First-principles data

Q: What does LAK with a full core hole on r2SCAN geometries give for an O atom (neighbours In at 2.06 Å (which has 5 O), In at 2.13 Å (5 O), In at 2.21 Å (5 O), In at 2.45 Å (5 O); 2.4 Å from the defect) at an O vacancy (charge +2; the missing O was bonded to 2 In and 2 Ga; nearest metals Ga at 2.2 Å, In at 2.3 Å, In at 2.5 Å, Ga at 2.8 Å and Zn at 3.3 Å) in amorphous multicomponent oxide with In, Ga and Zn cations in a mole ratio of 4:1:1 (remark: such values missed their lab check; a learned potential made the glass; includes a lasting rearrangement of the glass)?
A: The O K-edge onset energy relative to that of the same atom in the defect-free cell is 0.08 eV and the change in oxygen K-edge X-ray absorption centroid energy from that of the same atom without the defect is -0.12 eV.

Q: What does LAK with a full core hole on r2SCAN geometries give for an O atom (neighbours Zn at 2.10 Å (which has 4 O), In at 2.11 Å (4 O), In at 2.28 Å (5 O), In at 2.42 Å (5 O); 2.45 Å from the defect) at an O vacancy (charge 0; the missing O was bonded to 3 In; nearest metals In at 1.7 Å, In at 1.8 Å, In at 2.1 Å, Zn at 3.1 Å and In at 3.2 Å) in amorphous InGaZnO4 (remark: such values missed their lab check; a learned potential made the glass)?
A: The O K-edge onset energy relative to that of the same atom in the defect-free cell is -0.42 eV and the change in oxygen K-edge X-ray absorption centroid energy from that of the same atom without the defect is -0.44 eV.

Q: What does LAK with a full core hole on r2SCAN geometries give for an O atom (neighbours In at 2.03 Å (which has 4 O), In at 2.15 Å (5 O), In at 2.36 Å (6 O); 1.37 Å from the defect) at an O vacancy (charge +2; the missing O was bonded to 3 In; nearest metals In at 2.1 Å, In at 2.3 Å, In at 2.5 Å, In at 2.9 Å and In at 3.4 Å) in amorphous multicomponent oxide with In, Ga and Zn cations in a mole ratio of 10:1:1 (remark: such values missed their lab check; a learned potential made the glass)?
A: The O K-edge onset energy relative to that of the same atom in the defect-free cell is -0.91 eV and the change in oxygen K-edge X-ray absorption centroid energy from that of the same atom without the defect is -0.63 eV.

Q: What does LAK with a full core hole on r2SCAN geometries give for an O atom (neighbours Ga at 1.86 Å (which has 4 O), In at 2.13 Å (5 O), In at 2.21 Å (5 O); 2.43 Å from the defect) at an O vacancy (charge +2; the missing O was bonded to 3 In and 1 Ga; nearest metals In at 2.2 Å, Ga at 2.3 Å, In at 2.3 Å, In at 2.8 Å and Ga at 3.1 Å) in a-InGaO (In:Ga = 3:1) (remark: such values missed their lab check; a learned potential made the glass)?
A: The O K-edge onset energy relative to that of the same atom in the defect-free cell is 0.09 eV and the change in oxygen K-edge X-ray absorption centroid energy from that of the same atom without the defect is -0.03 eV.

Task: estimate the r2SCAN with half a core hole result for an O atom (neighbours Zn at 1.95 Å (which has 4 O), Zn at 2.13 Å (4 O), In at 2.18 Å (5 O), In at 2.30 Å (6 O); 2.21 Å from the defect) at an O vacancy (charge +2; the missing O was bonded to 1 In and 4 Zn; nearest metals Zn at 2.0 Å, Zn at 2.0 Å, In at 2.3 Å, Zn at 2.8 Å and Zn at 2.9 Å) in a-InZnO (In:Zn = 1:3) (remark: such values missed their lab check; a learned potential made the glass).
Answer: O K-edge onset energy relative to that of the same atom in the defect-free cell 0.12 eV and change in oxygen K-edge X-ray absorption centroid energy from that of the same atom without the defect 0.02 eV

Q: What does LAK with a full core hole on r2SCAN geometries give for an O atom (neighbours In at 2.05 Å (which has 5 O), In at 2.08 Å (5 O), In at 2.20 Å (6 O); 2.98 Å from the defect) at an O vacancy (charge +2; the missing O was bonded to 1 In, 1 Ga and 2 Zn; nearest metals Zn at 2.0 Å, Zn at 2.3 Å, In at 2.6 Å, Ga at 2.6 Å and In at 3.3 Å) in amorphous In-Ga-Zn oxide (In:Ga:Zn = 3:1:2) (remark: such values missed their lab check; a learned potential made the glass)?
A: The O K-edge onset energy relative to that of the same atom in the defect-free cell is -0.50 eV and the change in oxygen K-edge X-ray absorption centroid energy from that of the same atom without the defect is 0.04 eV.

Task: estimate the r2SCAN with half a core hole result for an O atom (neighbours In at 2.16 Å (which has 5 O), In at 2.27 Å (5 O), In at 2.29 Å (6 O), In at 2.38 Å (6 O); 2.02 Å from the defect) at an O vacancy (charge +2; the missing O was bonded to 3 In and 1 Ga; nearest metals In at 2.0 Å, In at 2.4 Å, In at 2.7 Å, Ga at 2.9 Å and In at 3.2 Å) in amorphous multicomponent oxide with In, Ga and Zn cations in a mole ratio of 4:2:3 (remark: such values missed their lab check; a learned potential made the glass).
Answer: O K-edge onset energy relative to that of the same atom in the defect-free cell -0.31 eV and change in oxygen K-edge X-ray absorption centroid energy from that of the same atom without the defect -0.53 eV

Q: What does r2SCAN with half a core hole give for an O atom (neighbours Zn at 1.96 Å (which has 4 O), In at 2.12 Å (5 O), In at 2.13 Å (5 O), In at 2.23 Å (5 O); 3.53 Å from the defect) at an O vacancy (charge +2; the missing O was bonded to 4 In; nearest metals In at 1.8 Å, In at 2.3 Å, In at 2.7 Å, In at 2.7 Å and In at 3.4 Å) in a-InZnO (In:Zn = 1:1) (remark: such values missed their lab check; a learned potential made the glass; the structure isn't a minimum in HSE06; includes a lasting rearrangement of the glass)?
A: The O K-edge onset energy relative to that of the same atom in the defect-free cell is 0.25 eV and the change in oxygen K-edge X-ray absorption centroid energy from that of the same atom without the defect is 0.27 eV.

Task: estimate the LAK with a full core hole on r2SCAN geometries result for an O atom (neighbours Zn at 1.94 Å (which has 3 O), Zn at 1.96 Å (4 O), Zn at 2.11 Å (4 O), Zn at 2.26 Å (4 O); 2.72 Å from the defect) at an O vacancy (charge 0; the missing O was bonded to 1 In, 1 Ga and 2 Zn; nearest metals Ga at 1.7 Å, Zn at 1.7 Å, In at 1.8 Å, Zn at 2.3 Å and In at 3.4 Å) in amorphous In-Ga-Zn oxide (In:Ga:Zn = 1:1:2) (remark: such values missed their lab check; a learned potential made the glass).
Answer: O K-edge onset energy relative to that of the same atom in the defect-free cell -0.10 eV and change in oxygen K-edge X-ray absorption centroid energy from that of the same atom without the defect -0.23 eV

Task: estimate the LAK with a full core hole on r2SCAN geometries result for an O atom (neighbours Ga at 1.83 Å (which has 4 O), Ga at 1.90 Å (4 O), Zn at 2.08 Å (4 O); 2.48 Å from the defect) at an O vacancy (charge +2; the missing O was bonded to 1 In, 2 Ga and 1 Zn; nearest metals Ga at 2.4 Å, Zn at 2.5 Å, In at 2.5 Å, Ga at 2.8 Å and Ga at 3.6 Å) in amorphous multicomponent oxide with In, Ga and Zn cations in a mole ratio of 1:2:1 (remark: such values missed their lab check; a learned potential made the glass).
Answer: O K-edge onset energy relative to that of the same atom in the defect-free cell -0.27 eV and change in oxygen K-edge X-ray absorption centroid energy from that of the same atom without the defect -0.21 eV

Q: What does LAK with a full core hole on r2SCAN geometries give for an O atom (neighbours Zn at 1.99 Å (which has 4 O), In at 2.08 Å (5 O), In at 2.08 Å (5 O); 2.75 Å from the defect) at an O vacancy (charge 0; the missing O was bonded to 1 In and 2 Ga; nearest metals Ga at 1.6 Å, Ga at 1.6 Å, In at 2.1 Å, Zn at 3.2 Å and In at 3.2 Å) in amorphous multicomponent oxide with In, Ga and Zn cations in a mole ratio of 2:1:1 (remark: such values missed their lab check; a learned potential made the glass)?
A: The O K-edge onset energy relative to that of the same atom in the defect-free cell is -0.43 eV and the change in oxygen K-edge X-ray absorption centroid energy from that of the same atom without the defect is -0.20 eV.

Task: estimate the r2SCAN with a full core hole result for an O atom (of a hydroxyl; neighbours Zn at 2.25 Å (which has 5 O), In at 2.33 Å (6 O), In at 2.48 Å (5 O); H at 0.969 Å; 0.97 Å from the defect) at interstitial H (charge +1; as a hydroxyl; nearest metals Zn at 2.6 Å, In at 2.8 Å, Zn at 2.8 Å, In at 2.9 Å and Ga at 3.0 Å) in amorphous In-Ga-Zn oxide (In:Ga:Zn = 5:1:3) (remark: such values missed their lab check; a learned potential made the glass; includes a lasting rearrangement of the glass).
Answer: O K-edge onset energy relative to that of the same atom in the defect-free cell 1.93 eV and change in oxygen K-edge X-ray absorption centroid energy from that of the same atom without the defect 0.75 eV